1. a-InGaZnO4 (cooling rate 270 K/ps), Ga atom (neighbours O at 1.81, 1.82, 1.84 and 1.93 Å; nearest metal Ga at 2.90 Å; 2.45 Å from the defect) at interstitial H (charge +1; as a hydroxyl; nearest metals Ga at 2.5 Å, Zn at 2.5 Å, Ga at 2.7 Å, Ga at 3.4 Å and In at 3.4 Å): LAK on r²SCAN geometries (remark: such values missed their lab check; a learned potential made the glass) ⁷¹Ga QCC (C_Q) 25.5 MHz, electric-field-gradient (EFG) asymmetry η 0.56